Calculated properties

Crystal; Space group; Method; Mean Bader charge (Fe) [e]; Mean Bader charge (Ni) [e]
FeNi₃; P6̄m2; r2SCAN; 0.25; -0.08